* Ta3MoAs3P [Cm], neutral Ta vacancy (site 3 of 3), 24-atom cell, from the pure elements: PET-OMat-S (machine-learned potential) defect formation energy 2.0 eV
* tricalcium uranate (Ca3UO6) [R-3, rhombohedral], Vac(U)^× (site 1 of 2), 40-atom cell, from the pure elements: DFT-r2SCAN (remark: doubtful: it includes the strain energy of another functional's geometry) defect formation energy 21.7 eV
* MgCuSi [P31m], neutral Cu-on-Si antisite (next to 6 Cu and 3 Mg), 27-atom cell, from the pure elements: r2SCAN+D3(BJ) (remark: doubtful: it includes the strain energy of another functional's geometry) defect formation energy 0.2 eV
* Cr3WNb4N4 [P4mm, tetragonal], Vac(Cr)^× (site 3 of 3), 48-atom cell, from the pure elements: r2SCAN+rVV10 defect formation energy 2.8 eV
* W3Ta2C5 [P-6m2, hexagonal], Vac(W)^× (site 2 of 2), 40-atom cell, from the pure elements: DFT-r2SCAN defect formation energy 6.1 eV
* Al4GaCu7 [P-1, triclinic], Ga(Al)^× (next to 4 Al and 8 Cu), 24-atom cell, from the pure elements: DFT (LDA) (remark: doubtful: it includes the strain energy of another functional's geometry) defect formation energy 0.3 eV
* ZrNbTe4 [C2/m], neutral Te-on-Nb antisite, 36-atom cell, from the pure elements: r2SCAN+D3(BJ) defect formation energy 2.2 eV
* CuPt4Y2Ge3 [P-4m2, tetragonal], Pt(i)^×, 30-atom cell, from the pure elements: r2SCAN+SOC (remark: doubtful: it includes the strain energy of another functional's geometry) defect formation energy 1.1 eV
* Al9Cu2Pt4 [P-1, triclinic], Vac(Al)^× (next to 6 Al and 5 Pt), 30-atom cell, from the pure elements: vdW-DF-cx (remark: doubtful: it includes the strain energy of another functional's geometry) defect formation energy 2.3 eV
* CdLaCsTe3 [Cmcm, orthorhombic], Vac(Te)^× (5-fold site), 36-atom cell, from the pure elements: N12 defect formation energy 2.2 eV
* AgRhMg6 [I4/mmm, tetragonal], Vac(Ag)^×, 72-atom cell, from the pure elements: DFT-HSE06 (remark: doubtful: it includes the strain energy of another functional's geometry) defect formation energy 0.3 eV
* Al5Ag4Ca2 [Fmmm, orthorhombic], Ca(i)^×, 33-atom cell, from the pure elements: vdW-DF2 (remark: doubtful: it includes the strain energy of another functional's geometry) defect formation energy 1.1 eV